First-principles data

formula & system & theory & remark & result \\
\hline
loss of H⁺ from [Fe(C6H5O2)(H2O)4]⁺ to give [Fe(C6H4O2)(H2O)4] in water & ligand, in any protonation state: catecholate & PBE0-D3(BJ)/SMD//B3LYP-D4 with 12 explicit outer waters & the same calculation in ωB97M-V/SMD missed its lab check; the method's mean absolute error on like measurements is 2.2 log units & pKa (25 °C) 4.1 \\
V_Si near the interface of SiO2 on the 4H polytype of SiC, (1-100) face & in 4H-SiC, 1.9 Å from interface 1, site coordinated by 4 C & HSE06 & one site in one model; the defect moves or rebonds away from this site; a broken-symmetry spin state; this method missed its lab check & thermodynamic transition level ε(0/-2) relative to the 4H-SiC valence band maximum 2.54 eV; 0/-2 defect level measured down from the conduction-band bottom of 4H-SiC 0.59 eV; defect level (0/-2) above EV of a-SiO2 4.69 eV; (0/-2) charge transition level below the CBM of amorphous SiO2 2.78 eV \\
CF4 on the fluorinated (111) surface of bixbyite In2O3 carrying 3.4 bridging F atoms per nm² & associative (non-dissociative) adsorption at 0.56 nm⁻² & rev-vdW-DF2//r2SCAN+rVV10 & not checked against measurements & ΔE_ads (negative means binding) -0.24 eV \\
AlH2I(a) → AlH2(a) + I(a) on the Al-terminated (100) face of NiAl & - & rev-vdW-DF2 & - & length of the breaking Al-I bond in the transition state 3.13 Å; transition-state imaginary-mode wavenumber with immobile slab atoms, sign dropped 8 cm^-1; q_ads(TS), net Bader charge -1.54 e; ZPVE correction to the forward barrier height 0.00 eV \\
fluorinated rutile SnO2(110), with 9.3 F per nm² & reaction Sn(tfac)2* + 2 F* → Sn vacancy + SnF2(tfac)2(g) (tfac = trifluoroacetylacetonate) at a top Sn atom (originally bonded to 5 O and 1 F), 1.29 nm² cell & r2SCAN+rVV10 & not checked against measurements; a state may be metastable; sensitive to the slab's thickness & desorption energy (E_des) of the etch product 2.91 eV \\
Br/Si(111) at a coverage of one Br on every top-layer Si atom & etch step (*Si)3SiBr + NH3(g) → (*Si)3Si(NH2) + HBr(g) (NH3 replacing Br), simulation box with 1.15 nm² in-plane area & rev-vdW-DF2//r2SCAN+rVV10 & not checked against measurements & ΔE_ads prior to reaction (< 0 when bound) -0.15 eV; overall reaction energy (isolated reactants to isolated products) 0.40 eV; ΔE_rxn from isolated reactants to adsorbed products (before desorption) 0.09 eV; desorption energy E_des of the volatile product 0.31 eV \\
HfO2(-111) (monoclinic, hydroxylated, terminal OH 2.3/nm², bridging OH 2.3/nm²) & band of the Al-O stretch of OH bonded to Al and Hf (mixed with the bend of OH bonded to Al and Hf; one mode per cell) at the reacting site after the step O-H* + AlMe3 → O-AlMe2* + CH4, computational cell 1.3 nm² in area & r2SCAN+rVV10 & not checked against measurements; the product may have lower forms & infrared intensity I⊥ (per cell, field perpendicular to the surface plane) 15 km/mol \\
HfO2:Sr (6.25 cat%) in the monoclinic P21/c phase with compensating V_O on 3.12% of sites & epitaxially strained to the (111) plane of the polar phase at +2% biaxial strain, in its own lowest-energy orientation, single Hf30Sr2O62 SQS & HSE06 on r2SCAN+rVV10 geometries & not checked against measurements; the polar phase is strongly distorted & HOMO offset relative to the polar Pca2_1 film, with levels aligned at the anions -0.01 eV; conduction-band offset relative to the polar Pca21 film (anion-aligned) -0.50 eV \\
a-InZnO (In:Zn = 5:1) & O atom (bonded to 3 In and 1 Zn at 1.91 to 2.23 Å), pristine structure from quench run 6 & HSE06 on r2SCAN geometries & such values missed their lab check; a learned potential made the glass; the sign means little, as η is near 1 & oxygen-17 quadrupolar coupling C_Q 0.81 MHz \\
MgZnO2 (Pmc21) with Hf on 3.12% of the Zn sites (6.6×10²⁰ cm⁻³) & ordered alloy, periodic array of neutral dopants, at the undoped r2SCAN lattice, no spin-orbit coupling & TASK on r2SCAN geometries & not checked against measurements & dopant-induced energy shift of the lowest-lying state split from the valence-band edge -0.032 eV; spectral weight of the lowest VBM-derived level 26 %; change in energy with doping of the next-to-lowest level arising from valence band edge splitting 0.037 eV; Bloch spectral weight of the second level of the split VBM in order of increasing energy 50 % \\
Ti(CH3)Cl3 + N2H4 → Ti(NH2NH)Cl3 + CH4 (gas-phase protonolysis) & - & transition-state theory with Eckart tunneling on ωB97M-V//ωB97X-D3(BJ) & this method missed its lab check on rates & log10 P_rxn (per collision, T = 100 °C, high-pressure limit) -9.8; log10 P_rxn (per collision, T = 200 °C, high-pressure limit) -9.1; log10 P_rxn (per collision, T = 300 °C, high-pressure limit) -8.5; log10 P_rxn (per collision, T = 400 °C, high-pressure limit) -8.1 \\
bare hexagonal La2O3(0001) & ordered monolayer of the amine C10H6F17N (R-NH2 → RNH2*, R = 1H,1H,2H,2H-perfluorodecyl), 3.74 molecules per nm², 2 per cell & optB88-vdW on rev-vdW-DF2 geometries & not checked against measurements & grafting energy per molecule from the vapour onto the ungrafted surface (favourable when negative) -1.91 eV \\